First-principles data

## Ni3Be2Si3 (space group R3m)
DFT (PBEsol) results
volumetric mass density: 5.07 g/cm3
total density of states (TDOS) at E_F: 0.26 per eV per atom

## β-Sc(IO3)3
BEEF-vdW results
volumetric mass density: 4.17 g/cm3

## MnFe4CoSi2 (space group R3m)
r2SCAN meta-GGA results
volumetric mass density: 7.37 g/cm3
energy above the convex hull of competing phases: 55 meV per atom
atomisation energy per atom: 4.74 eV per atom
total density of states (TDOS) at E_F: 0.56 per eV per atom

## WO2Br (space group Imm2)
r2SCAN meta-GGA results
volumetric mass density: 6.35 g/cm3
atomisation energy per atom: 5.42 eV per atom

## BaMg (space group Pm-3m)
r2SCAN meta-GGA results
volumetric mass density: 3.19 g/cm3
energy above the convex hull of competing phases: 20 meV per atom
atomisation energy per atom: 1.93 eV per atom
total density of states (TDOS) at E_F: 0.78 per eV per atom

## Mg2NCl (space group R-3m)
DFT (PBE) results
volumetric mass density: 2.84 g/cm3
energy above the convex hull of competing phases: 21 meV per atom
atomisation energy per atom: 3.58 eV per atom

## Ni5Te4 (space group Pmm2)
r2SCAN meta-GGA results
volumetric mass density: 7.77 g/cm3
energy above the convex hull of competing phases: 0 meV per atom
atomisation energy per atom: 3.77 eV per atom
total density of states (TDOS) at E_F: 0.56 per eV per atom

## YMgCu (space group P-62m)
r2SCAN meta-GGA results
volumetric mass density: 4.60 g/cm3
atomisation energy per atom: 3.46 eV per atom
total density of states (TDOS) at E_F: 0.774 per eV per atom

## CaSbS2Br (space group Pnma)
r2SCAN meta-GGA results
volumetric mass density: 3.93 g/cm3
energy above the convex hull of competing phases: 32 meV per atom
atomisation energy per atom: 3.68 eV per atom

## SnSO4 (space group C2/c)
r²SCAN+rVV10 results
volumetric mass density: 4.50 g/cm3
atomisation energy per atom: 4.49 eV per atom
expt.: SnSO4 (Pnma): density 4.15 g/cm³

## TaOI2 (space group C2/m)
rev-vdW-DF2 results
volumetric mass density: 6.93 g/cm3
energy above the convex hull of competing phases: -27 meV per atom

## RhCuBe2 (space group Fm-3m)
r2SCAN meta-GGA results
volumetric mass density: 7.64 g/cm3
energy above the convex hull of competing phases: 20 meV per atom
atomisation energy per atom: 4.67 eV per atom
total density of states (TDOS) at E_F: 0.30 per eV per atom

## RhVO4 (space group I4_1md)
r²SCAN+rVV10 results
volumetric mass density: 6.00 g/cm3
energy above the convex hull of competing phases: 18 meV per atom
atomisation energy per atom: 5.58 eV per atom

## ternary skutterudite Ge3Ir2Se3 (space group R-3)
r²SCAN+rVV10 results
volumetric mass density: 8.82 g/cm3
energy above the convex hull of competing phases: -76 meV per atom
atomisation energy per atom: 4.95 eV per atom
expt.: IrGe1.5Se1.5 (alloy, skutterudite-type, ordered anions, R-3): density 8.89 g/cm³ (298 K, X-ray density)

## BaZnAsP (space group Imm2)
r²SCAN+rVV10 results
volumetric mass density: 5.41 g/cm3
energy above the convex hull of competing phases: 30 meV per atom
atomisation energy per atom: 3.51 eV per atom

## KTlO (space group C2/m)
r²SCAN+rVV10 results
volumetric mass density: 6.33 g/cm3
energy above the convex hull of competing phases: -95 meV per atom
atomisation energy per atom: 3.17 eV per atom

## Ba3CaBr8 (space group P-43m)
r2SCAN meta-GGA results
volumetric mass density: 4.08 g/cm3
energy above the convex hull of competing phases: 37 meV per atom
atomisation energy per atom: 4.02 eV per atom

## LiRu2B2 (space group I4_1/amd)
r2SCAN meta-GGA results
volumetric mass density: 7.76 g/cm3
atomisation energy per atom: 5.54 eV per atom
total density of states (TDOS) at E_F: 0.299 per eV per atom

## NaYTiO4 (space group Pnma)
r2SCAN meta-GGA results
volumetric mass density: 4.58 g/cm3
energy above the convex hull of competing phases: 51 meV per atom
atomisation energy per atom: 6.26 eV per atom

## LiLu2Pd3 (space group P4/mmm)
DFT (PBEsol) results
volumetric mass density: 10.71 g/cm3
total density of states (TDOS) at E_F: 0.39 per eV per atom

## SrCuTeF (space group P2_1/m)
r2SCAN meta-GGA results
volumetric mass density: 5.97 g/cm3
energy above the convex hull of competing phases: 4 meV per atom
atomisation energy per atom: 4.33 eV per atom

## Se6Br2 (space group C2)
r²SCAN+rVV10 results
volumetric mass density: 4.62 g/cm3
energy above the convex hull of competing phases: 31 meV per atom

## Mg2TiGeO6 (space group R3)
r2SCAN meta-GGA results
volumetric mass density: 4.42 g/cm3
energy above the convex hull of competing phases: 30 meV per atom
atomisation energy per atom: 5.67 eV per atom

## LiScPd3 (space group Cmmm)
r2SCAN meta-GGA results
volumetric mass density: 8.08 g/cm3
energy above the convex hull of competing phases: 24 meV per atom
atomisation energy per atom: 4.31 eV per atom
total density of states (TDOS) at E_F: 0.26 per eV per atom